{"compound": "Ru (ruthenium metal)", "space_group": "P6_3/mmc, #194", "system": "Cu_Ru + B_i defect complex, cell with 96 lattice sites, defect–defect distance 4.49 Å, 1 bridging host atom, B 6-fold coordinated to Ru", "method": "r2SCAN", "d_min(B-Ru) [Å]": 2.00}